Calculated properties

Rb4IrO6 (R-3c, #167) by r²SCAN => Rb 4p PDOS per atom integrated over occupied states 5.9, band center ε_4p − EF of occupied Rb states -10.30 eV, Ir 5d PDOS per atom integrated over occupied states 5.7, band center ε_5d − EF of occupied Ir states -6.28 eV, O 2p PDOS per atom integrated over occupied states 4.9, band center ε_2p − EF of occupied O states -2.59 eV
Ba2YbSbO6 (Fm-3m, #225) by r²SCAN => Ba 5p PDOS per atom integrated over occupied states 5.9, normalized first moment of the occupied Ba 5p projected density of states about the VBM -11.00 eV, Yb 5d PDOS per atom integrated over occupied states 1.4, normalized first moment of the occupied Yb 5d projected density of states about the VBM -3.08 eV, Yb 4f PDOS per atom integrated over occupied states 13, normalized first moment of the occupied Yb 4f projected density of states about the VBM -1.36 eV
TlScVCl6 (P-31c) by r2SCAN+U+rVV10 => Cl 3p PDOS per atom integrated over occupied states 5.5, normalized first moment of the occupied Cl 3p projected density of states about the VBM -3.61 eV
CsKMgF4 (I4mm, #107) by r²SCAN => Cs 5p PDOS per atom integrated over occupied states 5.9, normalized first moment of the occupied Cs 5p projected density of states about the VBM -4.72 eV, K 3p PDOS per atom integrated over occupied states 6.0, normalized first moment of the occupied K 3p projected density of states about the VBM -10.24 eV, F 2p PDOS per atom integrated over occupied states 5.8, normalized first moment of the occupied F 2p projected density of states about the VBM -1.14 eV
Ca2YbAsCl3 (P4/mmm, #123) by r2SCAN+rVV10 => Yb 5d PDOS per atom integrated over occupied states 1.3, Yb 4f PDOS per atom integrated over occupied states 13.9, normalized first moment of the occupied Yb 4f projected density of states about the VBM -0.13 eV, As 4s PDOS per atom integrated over occupied states 1.6, normalized first moment of the occupied As 4s projected density of states about the VBM -11.04 eV, As 4p PDOS per atom integrated over occupied states 4.7
CaMg4Sn5 (P4/mmm) by r²SCAN => Sn 5s PDOS per atom integrated over occupied states 1.8, band center ε_5s − EF of occupied Sn states -7.18 eV, Sn 5p PDOS per atom integrated over occupied states 3.4, band center ε_5p − EF of occupied Sn states -2.76 eV
C10H21ClN2O (P21) by r2SCAN+rVV10 => C 2p PDOS per atom integrated over occupied states 2.9, normalized first moment of the occupied C 2p projected density of states about the VBM -5.37 eV, H 1s PDOS per atom integrated over occupied states 0.6, normalized first moment of the occupied H 1s projected density of states about the VBM -5.61 eV, O 2p PDOS per atom integrated over occupied states 4.7, normalized first moment of the occupied O 2p projected density of states about the VBM -3.16 eV
VF3 (C2/c, #15) by r2SCAN+U => V 3d PDOS per atom integrated over occupied states 2.9, normalized first moment of the occupied V 3d projected density of states about the VBM -2.51 eV, F 2p PDOS per atom integrated over occupied states 5.6, normalized first moment of the occupied F 2p projected density of states about the VBM -5.05 eV
Na3Ag2SbO6 (C2/m, #12) by r²SCAN => O 2p PDOS per atom integrated over occupied states 5.1, normalized first moment of the occupied O 2p projected density of states about the VBM -2.85 eV
AlSnP14 (Pnma, #62) by r²SCAN => Al 3p PDOS per atom integrated over occupied states 1.8, Sn 5s PDOS per atom integrated over occupied states 1.8, band center ε_5s − EF of occupied Sn states -6.95 eV, Sn 5p PDOS per atom integrated over occupied states 1.9, band center ε_5p − EF of occupied Sn states -4.55 eV, P 3p PDOS per atom integrated over occupied states 3.4
CaY2Pd3Al3 (Amm2, #38) by r²SCAN => Y 4d PDOS per atom integrated over occupied states 2.0, band center ε_4d − EF of occupied Y states -2.36 eV, Pd 4d PDOS per atom integrated over occupied states 9.3, band center ε_4d − EF of occupied Pd states -3.62 eV, Al 3p PDOS per atom integrated over occupied states 2.3, band center ε_3p − EF of occupied Al states -2.53 eV
Y2Pd4Ga3 (Cmce, #64) by r²SCAN => Y 4d PDOS per atom integrated over occupied states 1.9, band center ε_4d − EF of occupied Y states -2.69 eV, Pd 4d PDOS per atom integrated over occupied states 9.3, band center ε_4d − EF of occupied Pd states -3.60 eV, Ga 4s PDOS per atom integrated over occupied states 1.1, band center ε_4s − EF of occupied Ga states -6.98 eV
TbOsGa3 (Pm-3m, #221) by r²SCAN => Tb 5d PDOS per atom integrated over occupied states 2.4, band center ε_5d − EF of occupied Tb states -2.89 eV, Os 5d PDOS per atom integrated over occupied states 7.1, band center ε_5d − EF of occupied Os states -2.31 eV, Ga 4s PDOS per atom integrated over occupied states 1.0, band center ε_4s − EF of occupied Ga states -6.77 eV
C34H30O8 (P-1, #2) by r2SCAN+rVV10 => C 2p PDOS per atom integrated over occupied states 2.7, normalized first moment of the occupied C 2p projected density of states about the VBM -5.15 eV, H 1s PDOS per atom integrated over occupied states 0.7, normalized first moment of the occupied H 1s projected density of states about the VBM -5.56 eV, O 2p PDOS per atom integrated over occupied states 4.4, normalized first moment of the occupied O 2p projected density of states about the VBM -4.21 eV
CsRb2Np3O12 (R-3m, #166) by r²SCAN => Np 5f PDOS per atom integrated over occupied states 3.5, normalized first moment of the occupied Np 5f projected density of states about the VBM -2.16 eV, O 2p PDOS per atom integrated over occupied states 4.4, normalized first moment of the occupied O 2p projected density of states about the VBM -2.29 eV
CsCl-type ScCu by r²SCAN => Sc 3d PDOS per atom integrated over occupied states 2.0, band center ε_3d − EF of occupied Sc states -1.91 eV, Cu 3d PDOS per atom integrated over occupied states 9.7, band center ε_3d − EF of occupied Cu states -3.38 eV